DFT results

r2SCAN meta-GGA gives a Ga atom (with a share of the trapped electrons; neighbours O at 1.89, 1.89 and 2.02 Å; nearest metal Zn at 2.38 Å; 1.96 Å from the defect) at an O vacancy (charge 0; the missing O was bonded to 1 In, 1 Ga and 2 Zn; nearest metals Zn at 1.5 Å, Ga at 2.0 Å, Zn at 2.3 Å, In at 2.9 Å and Ga at 3.3 Å) in amorphous InGaZnO4 (remark: a learned potential made the glass) a Δns in the atomic sphere relative to the same atom without the defect of 0.16.